DFT results

Q: What does r2SCAN+rVV10 give for Ca3Pt2Bi3 [Cmcm]?
A: The bulk modulus is 65 GPa.

Task: estimate the r2SCAN+rVV10 result for V<sub>2</sub>Si<sub>2</sub>O<sub>7</sub> [P-1, triclinic].
Answer: bulk modulus 179 GPa

Task: estimate the r²SCAN result for CaSnF<sub>4</sub> [P4/mmm, tetragonal].
Answer: bulk modulus 83 GPa

Task: estimate the r²SCAN result for NaPbF<sub>3</sub> [Pnma, orthorhombic].
Answer: bulk modulus 50 GPa